Calculated properties

When the reaction OH(surface) + 1/2 Cl2(g) → Cl(surface) + 1/2 O2(g) + 1/2 H2(g) on OH-terminated MgO(111) (initial bridging hydroxyl density 13.1 nm⁻²) with 13.1 OH/nm² exchanged for Cl (A = 0.92 nm² per surface cell) is calculated with HSE06//r2SCAN+rVV10 (remark: not checked against measurements; a rebuilt layer, which a real surface needn't reach), the integral reaction energy at this coverage, averaged from zero coverage is 1.91 eV.

When the reaction H2S(g) → S(surface) + H2(g) on initially bare Ni(111), after adsorbing 6.4 S per nm² (0.62 nm² cell) is calculated with r2SCAN+rVV10 (remark: this method missed its lab check; its electronic state is in doubt), the integral reaction energy at this coverage, averaged from zero coverage is -1.95 eV.

When the reaction 1/2 S2(g) → S(surface) on S-covered NiAl(110) at a coverage of 17.3 S atoms/nm², starting from the clean surface (A = 0.92 nm² per surface cell) is calculated with rev-vdW-DF2//r2SCAN+rVV10 (remark: r2SCAN+rVV10 missed its lab check; a rebuilt layer, which a real surface needn't reach; r2SCAN+rVV10's magnetism here may be an artefact), the integral reaction energy at this coverage, averaged from zero coverage is -1.87 eV and the incremental reaction energy, averaged from 13.0 per nm² up to this coverage is -1.83 eV.

We ran r2SCAN+rVV10 on the reaction 1/2 F2(g) → F(surface) on initially bare Al(111), after adsorbing 7.3 F per nm² (0.83 nm² cell) (remark: this method missed its lab check; a rebuilt layer, which a real surface needn't reach) and found that its integral reaction energy at this coverage, averaged from zero coverage is -4.58 eV and its incremental reaction energy, averaged from 4.8 per nm² up to this coverage is -4.66 eV.

We ran rev-vdW-DF2//r2SCAN+rVV10 on the reaction 1/2 O2(g) → O(surface) on O adsorbed on clean diamond C(100)-2×1 with unbuckled dimers, 1.0 atoms/nm² (A = 1.01 nm² per surface cell) (remark: r2SCAN+rVV10 missed its lab check on metals; r2SCAN+rVV10's magnetism here may be an artefact) and found that its integral reaction energy at this coverage, averaged from zero coverage is -2.20 eV.

We ran RPBE//r2SCAN+rVV10 on the reaction Br(g) → Br(surface) on iridium (111) surface, bare before adsorption, with 5.2 × 10¹⁴ Br atoms/cm² adsorbed (A = 0.76 nm² per surface cell) (remark: r2SCAN+rVV10 missed its lab check) and found that its integral reaction energy at this coverage, averaged from zero coverage is -2.24 eV.

We ran r2SCAN+rVV10 on the reaction OH(surface) + 1/2 Cl2(g) → Cl(surface) + 1/2 O2(g) + 1/2 H2(g) on AlN(10-10), with one OH on each top Al and one H on each top N, after replacing 2.2 OH per nm² by Cl (A = 0.93 nm² per surface cell) (remark: not checked against measurements; the starting surface has a lower form) and found that its integral reaction energy at this coverage, averaged from zero coverage is 1.36 eV.

When the reaction Cl(g) → Cl(surface) on palladium (110) surface, bare before adsorption, with 2.3 × 10¹⁴ Cl atoms/cm² adsorbed (A = 0.86 nm² per surface cell) is calculated with r2SCAN+rVV10 (remark: this method missed its lab check; its electronic state is in doubt; r2SCAN+rVV10's magnetism here may be an artefact), the integral reaction energy at this coverage, averaged from zero coverage is -3.50 eV.

When the reaction HF(g) → HF(surface, split or whole) on hydroxylated rutile SnO2(110), with 4.7 terminal OH and 4.7 bridging OH per nm², after adsorbing 6.2 HF per nm² (1.29 nm² cell) is calculated with HSE06//r2SCAN+rVV10 (remark: not checked against measurements; sensitive to the slab's thickness), the integral reaction energy at this coverage, averaged from zero coverage is -0.87 eV and the incremental reaction energy, averaged from 4.7 per nm² up to this coverage is -0.59 eV.

When the reaction HCl(g) → HCl(surface, split or whole) on initially clean monoclinic HfO₂(-111) with 1.5 HCl per nm² adsorbed (A = 1.31 nm² per surface cell) is calculated with RPBE//r2SCAN+rVV10 (remark: not checked against measurements), the integral reaction energy at this coverage, averaged from zero coverage is -1.22 eV and the incremental reaction energy, averaged from 0.8 per nm² up to this coverage is -1.19 eV.

We ran r2SCAN+rVV10 on the reaction 1/2 Cl2(g) → Cl(surface) on Si(100) slab with Cl surface coverage of 1.7 atoms per square nanometre, built from the bare p(2×2) surface with buckled dimers (A = 1.18 nm² per surface cell) (remark: this method missed its lab check on metals) and found that its integral reaction energy at this coverage, averaged from zero coverage is -2.83 eV.

When the reaction HF(g) → HF(surface, split or whole) on fluorinated α-Al₂O₃(0001) (15.3 bridging F/nm²) after adsorption of 4.4 HF/nm² (A = 1.37 nm² per surface cell) is calculated with rev-vdW-DF2//r2SCAN+rVV10 (remark: not checked against measurements; a rebuilt layer, which a real surface needn't reach), the integral reaction energy at this coverage, averaged from zero coverage is -0.59 eV and the incremental reaction energy, averaged from 2.9 per nm² up to this coverage is -0.66 eV.